- Al(CH3)2Cl adsorbed on Al-terminated Al3Ta(110) precovered with 8.6 C per nm², 1.4 nm² cell: rev-vdW-DF2 (remark: the surface itself rearranges; an adsorbed state may be short-lived; it may split as it lands; the layer has a lower arrangement that the search missed; may include a further rebuilding of the surface) change in work function due to adsorption -0.15 eV, highest adsorbate normal-mode frequency (harmonic approximation) 3006 cm^-1
- Ti(CH3) adsorbed on the Si/Ti termination of Ti5Si3(0001): rev-vdW-DF2 (remark: the program warned about an electronic state) Δφ on adsorption at 1.44 nm² per adsorbate -0.36 eV, highest adsorbate normal-mode frequency (harmonic approximation) 2913 cm^-1